Calculated properties

* rhombohedral intermetallic Sr3Pd7Pt2 (R-3m, No. 166): r2SCAN electric field gradient Vzz at Pt -6.74 ×10²¹ V/m², (Vxx − Vyy)/Vzz at the Pt site 0.00
* LiMgAl3H12 (P21/c): r2SCAN hole Fröhlich coupling constant 6.61
* monoclinic niobium dioxide (P21/c, No. 14): r2SCAN electric field gradient Vzz at Nb 2.54 ×10²¹ V/m², (Vxx − Vyy)/Vzz at the Nb site 0.90, Nb NQCC (absolute value) 19.7 MHz, highest-frequency Nb NQR line 3.05 MHz
* m-zirconia, vacancy-Ta pair (V(O)–Ta(Zr)): HSE06 metastable (-/2-) charge transition level below the CBM 0.08 eV, metastable (2-/3-) charge transition level below the CBM 0.09 eV
* orthorhombic intermetallic Sr2AuIn2 (Amm2, No. 38): r2SCAN electric field gradient Vzz at Au 37.6 ×10²¹ V/m², (Vxx − Vyy)/Vzz at the Au site 0.21, Au NQCC (absolute value) 497 MHz, highest-frequency Au NQR line 250 MHz
* monoclinic lithium manganese chromium oxide (Li2MnCr3O8) (C2/m, No. 12): HSE06 magnitude of the largest Mn magnetic moment within atomic spheres 2.82 μB, magnitude of the largest Cr magnetic moment within atomic spheres 2.57 μB
* cubic MnTeS (F-43m, No. 216): r²SCAN + SOC mL(Mn) with spins along the c direction 0.023 μB, mL(Te) with spins along the c direction 0.037 μB, orbital moment per Mn atom (M ∥ a) 0.019 μB, orbital moment per Te atom (M ∥ a) 0.035 μB
* hexagonal intermetallic Nb2Mn3Sn (P63/mmc, No. 194): r²SCAN + SOC MCA energy 0.087 meV per magnetic atom
* cubic intermetallic Rh2CrGa (Fm-3m, No. 225): r²SCAN + SOC Cr orbital magnetic moment (spin quantization axis along [1 1 −1]) 0.020 μB, Cr orbital magnetic moment (spin quantization axis along [1 −1 0]) 0.025 μB
* monoclinic intermetallic NiPtGa6 (C2/m, No. 12): r2SCAN electric field gradient Vzz at Pt 10.6 ×10²¹ V/m², (Vxx − Vyy)/Vzz at the Pt site 0.64
* Ni8Pt2Si (C2/m): r²SCAN + SOC orbital contribution to the Pt magnetic moment with spins oriented along [0.66 0 1] 0.066 μB, orbital contribution to the Pt magnetic moment with spins oriented along [−0.21 0 1] 0.080 μB
* orthorhombic zirconium copper germanide (Zr2CuGe4) (Cmcm, No. 63): r²SCAN + SOC (remark: The undoped crystal's own electrons and holes change the coefficient by 10 μV/K or more up to 10²¹ per cm³ at 300 K, up to 10²¹ at 600 K and up to 10²¹ at 900 K, and the second set's often at heavier doping and lower temperature too. Those values hang on the overlap, and on giving electrons and holes the same relaxation time) thermoelectric power of the undoped crystal parallel to the b axis at 600 K 19 μV/K
* orthorhombic zinc beryllium telluride (ZnBeTe2) (Pmn21, No. 31), Mn atom occupying a Zn lattice site (Mn(Zn)), in the growth that favours it most: r²SCAN+rVV10 with HSE06 band edges energy of defect formation with the Fermi level at the gap centre 0.22 eV
* orthorhombic strontium gallium nitride (Sr5Ga2N4) (Cmce, No. 64): r2SCAN magnetization M 0.00 Bohr magnetons per atom
* monoclinic intermetallic Ca2AuAl (P21/m, No. 11): r2SCAN electric field gradient Vzz at Au -18.0 ×10²¹ V/m², (Vxx − Vyy)/Vzz at the Au site 0.69, Au NQCC (absolute value) 238 MHz, highest-frequency Au NQR line 128 MHz
* CeNiBeP2 (I-4m2): r2SCAN μ_Ce 0.85 μB
* rhombohedral sodium cerium tin sulfide (Na3Ce3SnS8) (R-3m, No. 166), tin-119 Mössbauer spectra: r²SCAN+rVV10 QS(Sn) 0.09 mm/s, electric field gradient Vzz at Sn -1.10 ×10²¹ V/m², (Vxx − Vyy)/Vzz at the Sn site 0.00
* 4H-barium manganite: r2SCAN AFM–PM transition temperature TN 182 K, mean-field estimate of the ordering temperature 298 K, Curie–Weiss θ -319 K, magnon bandwidth W 53 meV, maximum spin wave speed c_max 17 km s⁻¹ [observed: BaMnO3 (2H): Néel temperature = 59 K]
* trigonal intermetallic Y2Au6In (P-3m1, No. 164), gold-197 Mössbauer spectra: r2SCAN QS(Au) 0.81 mm/s, electric field gradient Vzz at Au 6.71 ×10²¹ V/m², (Vxx − Vyy)/Vzz at the Au site 0.94
* monoclinic SrCuSbTe3 (P21/m, No. 11), p-type carriers: r²SCAN + SOC (remark: The undoped crystal's own electrons and holes change the coefficient by 10 μV/K or more up to 10¹⁹ per cm³ at 600 K and up to 10²⁰ at 900 K, and the second set's often at heavier doping and lower temperature too. Those values, of which some even have their sign reversed, hang on the gap, and on giving electrons and holes the same relaxation time. r2SCAN usually makes a gap too narrow. HSE06 gives these bands a gap of 0.89 eV) thermoelectric power (TEP) at 600 K with doping of 1e+18 per cubic centimetre 11 μV/K, thermoelectric power (TEP) at 600 K with doping of 1e+21 per cubic centimetre 22 μV/K
* monoclinic uranium molybdenum oxide (UMoO5) (C2/c, No. 15): r²SCAN+U shifted to the HSE06 gap 589 nm absorption coefficient due to k-conserving transitions 21 per μm
* Ba5Ge2As (I4/mcm): r2SCAN computed direct band gap 0.12 eV
* pyrochlore La2Hf2O7 (Fd-3m), Hf on La's site, in the growth that favours it most: r²SCAN with HSE06 band edges energy of defect formation with the Fermi level at the gap centre -0.45 eV
* orthorhombic yttrium gold aluminum silicide (Y2Au3Al4Si2) (Cmmm, No. 65): r2SCAN (Vxx − Vyy)/Vzz at the Si site 0.46
* monoclinic sodium zinc phosphate (P21/c, No. 14), at 300 K: r2SCAN phonon thermal conductivity (κph) 2.3 W/(m·K), lattice thermal conductivity κl in the absence of isotopic disorder 2.3 W/(m·K), κph with boundary scattering for 100 nm grains 1.7 W/(m·K), phonon thermal diffusivity 1.1 mm²/s, heat-capacity-weighted anharmonic linewidth (% of frequency) 3.2
* VNi6Ir2 (C2/m), 193Ir Mössbauer spectrum: r2SCAN QS(Ir) -1.48 mm/s, electric field gradient Vzz at Ir -9.40 ×10²¹ V/m², (Vxx − Vyy)/Vzz at the Ir site 0.33
* SrRuTeO6 (P312): r2SCAN rms thermal displacement of O atoms parallel to c at 298 K 0.098 Å, r.m.s. amplitude of thermal vibration of O transverse to the c-axis at T = 298 K 0.091 Å
* tetragonal rhodium iridium indium boride (Rh2IrInB) (P4/mmm, No. 123): r2SCAN electric field gradient Vzz at B -0.35 ×10²¹ V/m²
* Ag3AuS2 (I4132): r2SCAN electric field gradient Vzz at Au -46.0 ×10²¹ V/m², (Vxx − Vyy)/Vzz at the Au site 0.00, Au NQCC (absolute value) 608 MHz, highest-frequency Au NQR line 304 MHz
* monoclinic potassium scandium neptunium selenide (K3Sc2NpSe6) (C2/m, No. 12), neptunium-237 Mössbauer spectra: r²SCAN+rVV10 neptunium isomer shift referenced to NpAl2 22 mm/s
* hexagonal intermetallic SrPdGa (P63/mmc, No. 194): r2SCAN visible light transmission (VLT) through a 10 nm film 47 %
* Sn(SCN)2 (P-1): r²SCAN+rVV10 and r²SCAN polaron-renormalized electron effective mass 5.1 m0, hole polaron effective mass 2.6 m0